r2SCAN run on amorphous 2:3:1 indium-gallium-zinc oxide, O atom (bonded to 2 Ga and 1 Zn at 1.84 to 2.01 Å), melt-quench model no. 3, without defects (remark: such values missed their lab check; a learned potential made the glass) finished: nuclear quadrupole coupling constant C_Q of ¹⁷O = 4.70 MHz, electric field gradient asymmetry parameter = 0.54
r2SCAN run on amorphous 3:2:1 indium-gallium-zinc oxide, O atom (bonded to 3 In and 1 Zn; 3.43 Å from the defect) at an O vacancy (charge 0; the missing O was bonded to 4 In; nearest metals In at 1.7 Å, In at 2.1 Å, In at 2.1 Å, In at 2.3 Å and Ga at 3.3 Å) (remark: such values missed their lab check; a learned potential made the glass) finished: nuclear quadrupole coupling constant C_Q of ¹⁷O = 1.14 MHz, electric field gradient asymmetry parameter = 0.43
HSE06 run on nitrogen on the oxygen site near the interface of SiO2 on polar-face GaN, a-SiO2/GaN(0001) Ga-face, interface 1, 5.8 Å into the a-SiO2, site bonded to 2 Si (remark: one site in one model; this method missed its lab check) finished: spacing of the (q/q−1) and (q+1/q) charge transition levels, U_eff = ε(q/q−1) − ε(q+1/q), at q = 0 = 2.24 eV
r²SCAN on r²SCAN+rVV10 geometries run on amorphous SiO2 (OH/Si = 1/6, modeled as Si36O75H6), reaction Si-O + HBr → Si-Br + H-O of one molecule with one Si-O bond, one typical bond, r = 1.61 Å, θ(Si–O–Si) = 170°, nearest neighbors of attacked Si: 4 O, of leaving O: 2 Si (remark: not checked against measurements; the glass is a bond-switching model) finished: relative energy ΔE of the reactant complex (free gas + empty glass = 0) = 0.09 eV
HSE06 run on zinc-blende GaP in F-43m, Hf migration by the interstitial mechanism, path: the lowest for long-range travel, charge +4 (remark: not checked against measurements) finished: diffusion energy barrier = 2.42 eV, migration volume ΔVm = ∂Em/∂P = 1.4 Å3, strain derivative of the migration barrier for biaxial strain in the (001) plane (tensile positive) = -9 meV/%, lower limit over orientations of the slope of hopping barrier versus tensile strain, uniaxial loading along [110] = -48 meV/%, (∂Em/∂ε)_max over orientations, uniaxial stress along [110], tension positive = 40 meV/%
HSE06 run on unsaturated bond on Si coordinated by two Si atoms and one O atom close to where the HfO2/SiO2 film meets the Si(001) surface (model 2), 0.5 Å into the Si from interface 1, the upper (001) face of Si against SiO2, total charge -1, reaction: Si-H + H in a bond of the channel → bare Si + H2 (remark: one path at one site in one model; the bonds that change differ from those named; an end point may not be fully relaxed; the products have a lower arrangement; this method missed its lab check) finished: energy of the final state relative to the neutral dangling bond alone, H2 in the gas and an electron at the conduction edge of Si = 0.08 eV
r²SCAN molecular dynamics run on bare Ru(0001), one impact of a neutral 50 eV Ar atom, incident along the normal, on a line that passes 0.77 Å from Ru at the top and 1.30 Å from Ru 2.0 Å below the top, slab at 0 K (remark: one trajectory, not a mean) finished: E_kin(reflected Ar) = 16.86 eV, reflected Ar energy as a percentage of its incident energy = 33.7 %, off-normal exit angle of the reflected Ar projectile = 33 °, θ_scat of reflected Ar (measured from the incident direction) = 147 °
PBEsol run on zinc-blende BP in #216, Cu-on-B substitution, charge -2 (remark: from a small supercell, whose images affect the defect strongly) finished: isotropic on-site force constant of Cu = 16.1 eV/Å²
r²SCAN ΔSCF on HSE06 geometries run on orthorhombic HfO2(100) film on an amorphous SiO2 substrate, Hf atom (bonded to 7 O at 2.00 to 2.30 Å; 3.0 Å from the defect's centre; 1.1 Å into the orthorhombic HfO2 from the interface) at interstitial H (charge +1; 1.4 Å into the amorphous SiO2 from the interface) in a stack (remark: atoms' shifts narrowly missed their lab check; one small model of the interface; the frozen core made Hf's shifts 21% too large in test molecules) finished: ΔBE Hf 4f vs. the mean reference line in pristine orthorhombic HfO2 = 0.70 eV
a mean-field microkinetic model on optB88-vdW//rev-vdW-DF2 (worse than guessing on published processes) run on Pt deposition on an Pt(111) substrate by thermal ALD with sequential exposures to PtF6 and then H2, doses: 10 Pa for 2 s then 100 Pa for 10 s, with 5 s purges (remark: this model missed its lab check; no growth of Pt; that may be false, as this functional puts deposition too far uphill) finished: net Pt deposition per ALD cycle at 200 °C = 0.00 atoms/nm²
r²SCAN+rVV10 run on Bi1 Sb1 Te3 in No. 10, ruthenium at an interstitial site (Ru(i)), alloy with an ordered atomic arrangement (remark: this charge state isn't settled) finished: nearest-neighbour Ru–Sb distance, charge state 0 = 2.70 Å
r²SCAN+rVV10 with HSE06 band edges run on galena (PbS) in Fm-3m, B on S's site (remark: spin-orbit coupling matters here, and is left out; this method missed its lab check) finished: (3+/3-) defect level above the top of the valence band = 0.46 eV, (3+/3-) defect level below the bottom of the conduction band = 0.34 eV
HSE06 run on HfO2 in Pca21, Sc on Hf's site next to Si on Hf's site, charge -2, spin 1/2, about C1 symmetry, nucleus: Sc with 7 O at 2.13 to 2.35 Å, part of the defect, 3.25 Å from the atom with the most spin (remark: not checked against measurements; the electron may be partly the host's own) finished: eQV_zz/h at the ⁴⁵Sc nucleus = -9.70 MHz, asymmetry parameter η = 0.52
r²SCAN molecular dynamics run on initially clean Al(111) with 1.2 Cl atoms added per nm², recoil ejection of Cl from the surface, outermost Cl atom with 1 Cl-Al bond to the surface, 4.799 eV recoil along the outward surface normal, 0.83 nm² cell, 0 K, single trajectory (remark: the fragment may still share charge with the slab where its flight was stopped) finished: force on chlorine directed back towards the surface at 10.26 fs = 1.93 eV/Å, force on chlorine directed back towards the surface at 22.32 fs = 1.67 eV/Å, force on chlorine directed back towards the surface at 36.21 fs = 1.23 eV/Å, force on chlorine directed back towards the surface at 49.36 fs = 0.88 eV/Å, force on chlorine directed back towards the surface at 67.1 fs = 0.57 eV/Å, force on chlorine directed back towards the surface at 83.32 fs = 0.22 eV/Å
LC-ωPBE run on near-interface Si dangling bond backed by three Si, HfO2 on Si(001), 0.6 Å into the Si from interface 1, the upper (001) face of Si against HfO2, total charge 0, reaction: Si• + HF → Si-F + H (remark: one path at one site in one model; an end point may not be fully relaxed; not checked against measurements) finished: asymptotic reaction energy (separated reactants to separated products) = 0.44 eV
rev-vdW-DF2 run on H2 adsorbed on Si-terminated PtSi(011) (axes b < a < c) precovered with 6.3 Cl per nm², 1.58 nm² cell (remark: this method missed its lab check on clean surfaces; an adsorbed state may be short-lived) finished: change in adsorption energy relative to the clean surface (positive = weaker binding) = 0.00 eV
PBEsol run on Al3 Cu2 in No. 164, Al randomly substituted for Cu, Cu-site fraction 15%, overall site fraction 6.0/100 (remark: a cell changed shape, which a film might not allow; it may no longer have this structure) finished: ρ_calc = 4.29 g/cm^3, volume change relative to the perfect crystal with the same number of lattice sites (uncertainty at least 0.5 percentage points) = 4.9 %
HISS run on Si, tin–nitrogen defect pair (SnSi–NSi), spin-polarized, total moment 1 μB at charge state 0 and 0 μB at charge state -1 (remark: this method missed its lab check) finished: (0/-) defect level above the top of the valence band = 1.22 eV, (0/-) defect level below the bottom of the conduction band = 0.20 eV
rev-vdW-DF2 run on Hf(CH3) bound to the Si-terminated (210) face of HfSi (unit cell with b < c < a) finished: minimum adsorbate–surface Hf–Si distance = 2.50 Å, shortest adsorbate-surface Hf-Hf bond length = 3.05 Å, minimum adsorbate–surface C–Hf distance = 2.54 Å, internal Hf-C bond length of the adsorbate = 2.23 Å, length of the longest C-H bond within the adsorbed species = 1.12 Å
r²SCAN on r²SCAN+rVV10 geometries run on bare Au(111) surface, surface Au atom (bonded to 9 Au, and to Cl of the adsorbate; level with the adsorbate-free surface's top heavy atom; one of 3 alike) beside the adsorbed product of the step TiCl4 → TiCl3* + Cl*, coverage = 0.86/nm2 (remark: the real surface's full reconstruction is left out; the product may have lower forms) finished: Bader charge on Au in the ground state = 0.08 e, Bader atomic charge q(Au) in the core-hole final state, hole charge counted = 0.41 e
PBEsol on HSE06 geometries run on Ga1 N1, cadmium–calcium defect pair (CdGa–CaGa), charge -1, spin 1/2, about Cs symmetry, nucleus: Ga with 4 N at 1.90 to 1.94 Å, 1.9 Å from the atom with the most spin, mean of 2 alike finished: e²qQ/h for ⁶⁹Ga = 9.26 MHz, spin-up minus spin-down electron count in the atom's Voronoi cell = -0.001 electrons
harmonic transition-state theory on rev-vdW-DF2 run on the reaction HCOOH* → HCOO* + H* on Mo(321) precovered with 1.2 PhEt per nm², 1.67 nm² cell, PhEt: ethylbenzene (remark: this method missed its lab check on clean surfaces' barriers; any barrier to entering the layer is left out) finished: decadic logarithm of the reactive sticking coefficient at 300 °C in the absence of blocking by the layer = 0.0
r2SCAN run on ordered In0.5Ga0.5As, Ga PKA, CuAu-ordered zinc blende, PKA bonded to 4 As, 144-atom supercell, 0 K, recoil ≈3° off [001], 55° from the nearest bond direction, impact parameter 1.9 Å to the As atom 4.6 Å ahead, single trajectory at E_PKA = 14.3 eV (remark: not checked against measurements) finished: trajectory maximum of E_pot − E_pot(perfect crystal) = 10.99 eV
r2SCAN run on amorphous Ga-Zn oxide (Ga:Zn = 1:2), O atom (bonded to 1 Ga and 2 Zn; 3.74 Å from the defect) at an O vacancy holding two H (charge +2; as one H on metal and a hydroxyl; the missing O was bonded to 1 Ga and 3 Zn; nearest metals Ga at 1.7 Å, Zn at 2.1 Å, Zn at 2.3 Å, Zn at 2.9 Å and Ga at 3.4 Å) (remark: such values missed their lab check; a learned potential made the glass) finished: nuclear quadrupole coupling constant C_Q of ¹⁷O = 4.55 MHz, electric field gradient asymmetry parameter = 0.34
HSE06 on r²SCAN geometries run on amorphous In-Ga-Zn oxide (In:Ga:Zn = 4:2:3), In atom (bonded to 5 O; to 6 O without the defect; 2.40 Å from the defect) at an O vacancy (charge 0; the missing O was bonded to 1 In, 1 Ga and 2 Zn; nearest metals Ga at 1.5 Å, Zn at 1.7 Å, Zn at 2.1 Å, In at 2.4 Å and Zn at 3.4 Å) (remark: such values missed their lab check, which had only other elements; a learned potential made the glass) finished: ¹¹⁵In quadrupole coupling C_Q (eQV_zz/h) = 280 MHz
transition-state theory on PBEsol run on a single Pd adatom at a B step (with a triangular microfacet) of Ti(0001) (remark: the same calculation in r2SCAN+rVV10 missed its lab check on barriers; only a scale, as the barrier is under 3 kT) finished: terrace hopping rate per path at 400 °C = 1.1e+11 s⁻¹
PBEsol run on Cr at the Mo/β-Si3N4 coincidence phase boundary, (110) plane of Mo against (0001) plane of β-Si3N4, Γ = 1/1.05 atoms/nm², 15:2 interface supercell, twisted by 19.5°, Si3N4 lattice strained 3.6% and 1.5% (remark: not checked against measurements; an idealized interface, with no sites tried inside the Si3N4) finished: ΔE_seg for the most stable segregation site, bulk Mo substitutional reference (negative = attractive) = -0.32 eV
ωB97M-V with measured sublimation enthalpies and rev-vdW-DF2's formation energy of the solid run on reaction Ti(CH3)2Cp2(g) + SiH3N(CH3)2(g) → TiSi(s) + 16/7 CpH(g) + HN(CH3)2(g) + H2(g) + 4/7 CH4(g) (remark: this method missed its lab check) finished: enthalpy of reaction at 298 K = 0.33 eV
r2SCAN run on Ti2AlC in P63/mmc, Pd on Ti's site (remark: not checked against measurements) finished: defect formation energy of dissolved Pd, chemical potentials fixed by bulk Pd and bulk Ti = 2.29 eV
r²SCAN+rVV10 run on clean Si0.5Ge0.5(001)-2×1, strained to the lattice of Si (−2.0%), reaction AsH3(g) → AsH2* + H* (dissociative adsorption; AsH2 goes to the Si atom and H to the Ge atom) at the two atoms of one dimer (bare Si and bare Ge), 2.36 nm² cell (remark: one random arrangement of the alloy) finished: bond distance of the new As-Si bond in the product state = 2.38 Å, bond distance of the new H-Ge bond in the product state = 1.54 Å
HSE06 run on h-BN, carbon–aluminum defect pair (CB–AlB), at the measured lattice, charge 0, spin 1/2, about C1 symmetry, nucleus: N with 1 C at 1.43 Å and 2 B at 1.45 to 1.49 Å, 1.43 Å from the atom with the most spin finished: smallest-magnitude principal value of the ¹⁴N hyperfine tensor = -2.64 MHz, ¹⁴N principal hyperfine coupling constant (middle by magnitude) = -5.59 MHz, A(¹⁴N) principal value (largest in magnitude) = -5.79 MHz, core-polarization contribution to the ¹⁴N isotropic hyperfine coupling constant = 0.28 MHz
HISS run on rutile (TiO2), substitutional rhenium on the titanium site (ReTi), spin-polarized, total moment 3 μB at charge state 0 and 4 μB at charge state -1 (remark: the spin is unsure; depends on the cell's size; the host also self-traps holes; from an extrapolated curve; such barriers missed their lab check, and real ones can be far lower) finished: classical barrier to hole trapping by the defect in charge state -1, from configuration-coordinate curves = 1.38 eV, Eb (Marcus), hole capture, q = -1 = 1.26 eV